Calculated properties

Compound, System, Method, Remark, Result
"methylated a-SiO₂ slab modeling SiOCH, bearing 2.8 Si-CH₃ groups and 1.4 OH groups per nm²", "reaction O-H* + SiH(NMe2)3 → O-Si(NMe2)3* + H2 (SiH(NMe2)3 = tris(dimethylamino)silane), 1.45 nm² cell", ωB97M-V//r2SCAN+rVV10, r2SCAN+rVV10 missed its lab check on barriers; one patch of a glass that a learned potential made; the slab may have a lower form, activation barrier from the adsorbed state 1.87 eV; saddle-point energy relative to the isolated reactants 1.00 eV
Si(111) with every top Si atom bearing a single H, "etch step (*Si)SiF3 + H2O2(g) → *Si(OH) + SiF3(OH)(g) (H2O2 breaking the last Si-Si back bond; once the site has reacted with 2 HF), 1.15 nm² cell", HSE06-D3(BJ)//r2SCAN+rVV10, r2SCAN+rVV10 missed its lab check on barriers; a lower path may exist, "activation energy from the adsorbed state 1.14 eV; ΔE_TS (relative to the separated reactants) 0.89 eV; transition-state energy relative to the adsorbed products 6.37 eV; overall activation energy with desorption included, taken as the largest climb from any state to a later one 1.14 eV"